Crystal; Symmetry; System; Functional; Result
AlN; -; native nitrogen interstitial (N_i), charge +1, spin 1, about Cs symmetry, nucleus: N with 1 N at 1.27 Å and 2 Al at 1.90 to 1.92 Å, part of the defect and with the most spin, mean of 2 alike; DD-PBE0 on HSE06 geometries; "a_iso(¹⁴N) 9.60 MHz; dipolar hyperfine coupling T of ¹⁴N (A∥ = A_iso + 2T) 12.6 MHz; ¹⁴N quadrupole coupling constant e²qQ/h -1.59 MHz; local spin population from Voronoi analysis 0.819 electrons"
β-Si3N4; -; boron incorporated on the silicon sublattice complexed with carbon incorporated on the silicon sublattice (B_Si–C_Si), charge +1, spin 1, about Cs symmetry, nucleus: N with 1 B at 1.61 Å and 1 Si at 1.81 Å, with the most spin; PBEsol on HSE06 geometries; "a_iso(¹⁴N) 18.6 MHz; dipolar hyperfine coupling T of ¹⁴N (A∥ = A_iso + 2T) -16.9 MHz; ¹⁴N quadrupole coupling constant e²qQ/h -2.31 MHz; local spin population from Voronoi analysis 1.334 electrons"
GaN; -; iron at an interstitial site (Fe_i), charge +2, spin 2, about Cs symmetry, nucleus: N with 4 Ga at 1.97 to 2.00 Å, 2.45 Å from the atom with the most spin, mean of 2 alike; HSE06; "a_iso(¹⁴N) 4.18 MHz; dipolar hyperfine coupling T of ¹⁴N (A∥ = A_iso + 2T) 0.83 MHz; ¹⁴N quadrupole coupling constant e²qQ/h -0.59 MHz; η_EFG 0.51; local spin population from Voronoi analysis 0.048 electrons; Ns↑ − Ns↓ in the atom's PAW sphere 0.006 electrons"
Si2N2O; Cmc2_1; aluminum incorporated on the silicon sublattice complexed with hydrogen at an interstitial site (Al_Si–H_i), charge +1, spin 1/2, about C1 symmetry, nucleus: N with 3 Si at 1.72 to 1.76 Å, 2.76 Å from the atom with the most spin; HSE06; "a_iso(¹⁴N) 4.78 MHz; dipolar hyperfine coupling T of ¹⁴N (A∥ = A_iso + 2T) 2.89 MHz; ¹⁴N quadrupole coupling constant e²qQ/h -2.05 MHz; η_EFG 0.19; local spin population from Voronoi analysis 0.051 electrons; Ns↑ − Ns↓ in the atom's PAW sphere 0.002 electrons"